DFT results

Si dangling bond (backed by one Ge, one O and one Si) with added OH near the interface of SiO2 on Si0.5Ge0.5(001) strained to Si, d_int = 0.7 Å (in Si0.5Ge0.5, from interface #2) | HISS (remark: one site in one model; the site was built around H, so may be tight; a lower structure may be missing; not checked against measurements) | E_pass with O2 and H2 molecules, EF at midgap of Si0.5Ge0.5, negative means exothermic -4.21 eV | passivation ΔE (exothermic negative) for reaction with H2O giving off 1/2 H2, Fermi level at gap center of Si0.5Ge0.5 -1.45 eV
Si dangling bond (backed by two C and one N) with added OH near the interface of nitrided SiO2 on 4H-SiC(11-20), 0.7 Å on the 4H-SiC side of interface 2 | r2SCAN meta-GGA (remark: one site in one model; the site was built around H, so may be tight; a lower structure may be missing; its depth differs with its charge; not checked against measurements) | passivation reaction energy (negative if exothermic) exchanging atoms with O2 molecules and H2 molecules (Fermi level at mid-gap of 4H-SiC) -5.05 eV | energy of passivation by H2O with release of 1/2 H2 (exothermic if negative), Fermi level at mid-gap of 4H-SiC -2.56 eV